First-principles data

Q: What does AM05 give for TiSiC2 (space group R3m)?
A: The computed band-gap energy is 1.24 eV.

Task: estimate the PBEsol0 result for ordered LiTa0.5Nb0.5O3 (space group R3) (ε_biax = +0.8% in the (0001) plane).
Answer: computed band-gap energy 5.70 eV

Q: What does PBE give for LuNi2P2C (space group I4/mmm)?
A: The computed band-gap energy is 0.00 eV.

Task: estimate the r2SCAN result for ordered Hf0.25Zr0.75O2 (space group Amm2) (ε_biax = +3% in the (010) plane).
Answer: computed band-gap energy 4.63 eV

Task: estimate the PBE result for Ga2AlP3 (space group I-4m2) (in the unit cell of Ga2AlAs3).
Answer: computed band-gap energy 0.98 eV

Q: What does PBE0@PBE give for rutile tin dioxide (at a pressure of 8 GPa)?
A: The computed band-gap energy is 3.89 eV.
Experiment gives SnO2 (rutile, P42/mnm) at ambient pressure a band gap of 3.7 eV (0 K).

Task: estimate the HSE06@PBE result for Ba3MgNb2O9 (space group P-3m1).
Answer: computed band-gap energy 4.65 eV

Q: What does r²SCAN+D3(BJ)-ATM give for MgZnHgTe3 (space group C222)?
A: The computed band-gap energy is 1.21 eV.

Q: What does r2SCAN give for BiGaO3 (space group C2/m)?
A: The computed band-gap energy is 2.37 eV.

Q: What does PBEsol give for Ti2PdAu (space group Pmm2) (-0.75% [001] uniaxial strain)?
A: The computed band-gap energy is 0.00 eV.

Task: estimate the PBE result for orthorhombic tridymite (silica) (space group C222_1).
Answer: computed band-gap energy 5.63 eV
In the lab, SiO2 (phase not stated) shows a band gap of 8.6 eV (bulk).

Task: estimate the r2SCAN result for ordered Sn0.2Ge0.8Se (space group I4/mmm).
Answer: computed band-gap energy 0.00 eV